r2SCAN gives Ca3Mg2In3(100) (Immm) (11.7 Å film) a surface energy of 0.95 J/m2.
LDA gives Ba4SrCaO6 (C2/m) a bulk modulus B_0 of 91 GPa.
HSE06 predicts that a neutral gold-on-nickel antisite defect in NiAuCu2Zn4 (R-3m) (32-atom cell, from the pure elements) (remark: doubtful: it includes the strain energy of another functional's geometry) has an E_form of 0.09 eV.
PBEsol predicts that a niobium-on-manganese substitution (next to 7 Al and 5 Mn) in gamma2-Mn5Al8 (1 in 10) (remark: doubtful) has a ΔE_sub of 0.58 eV.
r2SCAN+D3(BJ) predicts that Rh8Sn (I4/mmm) has a density of electronic states g(E) within roughly 0.2 eV on either side of the Fermi level of 1.494 states/eV per atom.
mBEEF gives a zinc-on-aluminum substitution in MnAl2Si (P6_3/mmc) (1 in 16) a density of electronic states g(E) within roughly 0.4 eV on either side of the Fermi level of 0.491 states/eV per atom.
In experiments on Cr23C6 (Fm-3m), the formation enthalpy is -328.44 kJ/mol (298 K). PET-OMat-S (machine-learned potential) gives Cr23C6 (Fm-3m) an E_form of -0.11 eV atom⁻¹.
PBEsol gives a zirconium-on-titanium substitution in TiRhAs (Pnma) (12.5% Zr) (remark: doubtful: the average over energy may be far from the value at the Fermi level itself, and can even change the other way) a density of electronic states g(E) within roughly 0.4 eV on either side of the Fermi level of 0.452 states/eV per atom.
In the lab, TiSi2 (Fddd) shows a work function of 3.95 eV. HSE03 gives hexagonal C40 TiSi2(0001) (10.9 Å film) an electron work function of 3.72 eV.
HSE03 gives MgRh3In2 (P-3m1) a calculated E_g of 0.00 eV.
MS-B86bl gives VCr(111) (Fd-3m) (10.0 Å film) (remark: doubtful: it includes the strain energy of another functional's geometry) a surface energy of 3.39 J/m2.
PET-MAD-S 1.6 (machine-learned potential) gives Pb4SSeTe2 (C2/m) a lowest optical phonon frequency at Γ (imaginary shown as negative) of 32.80 cm^-1.